First-principles data

According to DFT (r2SCAN), Mo replacing Si at the coincidence heterointerface of the tetragonal polymorph of MoSi<sub>2</sub>, (110) face, and the Ti-terminated (111) face of TiN (one antisite atom per 0.71 nm², 4:9 coincidence of surface cells, 0.1° rotation, TiN strained by 0.9% and 0.6%) (remark: this method missed its lab check; an idealized interface, with no sites tried inside the TiN; the conductor would break within itself first) has a Rice–Wang ΔW per antisite atom segregated to the MoSi<sub>2</sub> fracture surface (negative if embrittling) of -0.82 eV and a change in W<sub>sep</sub> per unit area, antisite on the MoSi<sub>2</sub> side after fracture of -0.19 J/m².

According to RPBE, Ni substituting for Si at the Σ5 (210)[001] symmetric tilt grain boundary in fluorite NiSi2 (one antisite atom per 1.30 nm²) (remark: not checked against measurements; the cut leaves faces that lie above the crystal's plain ones) has a segregation energy at the free surface minus that at the interface per antisite atom (both negative if bound), with the antisite atom in its as-cleaved surface site of 0.91 eV.

At the DFT (r2SCAN) level, Sc occupying an Al site at the coincidence-site-lattice Σ3 (112)[1-10] symmetric tilt boundary in L1_2 Al<sub>3</sub>Sc (one antisite per 1.64 nm² of boundary area) (remark: not checked against measurements; the host has moments that may be an artifact; the cut leaves faces that lie above the crystal's plain ones) shows an antisite-induced change in the ideal work of separation, per antisite atom, in the Rice-Wang model (negative if cohesion is weakened), antisite atom at the lowest-energy site on either fracture surface of -0.05 eV, a change in the work of separation per unit area, antisite atom at its most stable site on either fracture surface of 0.00 J/m² and a free-surface segregation energy of an antisite atom from a substitutional site in bulk Al<sub>3</sub>Sc to its most stable site on either fracture surface (negative if bound) of -1.94 eV.

According to DFT (r2SCAN), Ni substituting for Si at the (110) twin boundary in MnP-type NiSi (one antisite atom per 0.68 nm²) (remark: not checked against measurements; the fracture surfaces are metastable) has a segregation energy at the free surface minus that at the interface per antisite atom (both negative if bound), with the antisite atom in its as-cleaved surface site of 0.45 eV, a change in the work of separation per area (antisite atom left where the cleavage finds it) of 0.11 J/m² and a free-surface segregation energy from a substitutional site in bulk NiSi (negative if bound) (antisite atom left where the cleavage finds it) of -0.58 eV.